HSE06 predicts that the (0001) face of rhombohedral Co3 Fe4 (space group R-3m) (thickness t = 11.3 Å) has a D(E) averaged from about 0.2 eV below to about 0.2 eV above EF of 0.207 states/eV per atom, a spin polarization near the Fermi level of 33.56 % and a maximum local spin moment of 3.428 μB. r2SCAN predicts that the (10-10) face of hexagonal Ga3 Ir2 Mg3 Rh1 (space group P-62m) (thickness t = 6.3 Å) has a D(E) averaged from about 0.2 eV below to about 0.2 eV above EF of 0.372 states/eV per atom. LDA gives the (001) face of monoclinic Cu1 Ga1 Mg4 (space group C2/c) (thickness t = 7.2 Å) a D(E) averaged from about 0.2 eV below to about 0.2 eV above EF of 0.431 states/eV per atom. PBEsol predicts that the (110) face of orthorhombic As1 C1 Cr3 (space group Cmcm) (thickness t = 8.4 Å) (remark: not the ground state; doubtful) has a D(E) averaged from about 0.2 eV below to about 0.2 eV above EF of 0.887 states/eV per atom, a spin polarization near the Fermi level of -8.46 % and a maximum local spin moment of 1.931 μB.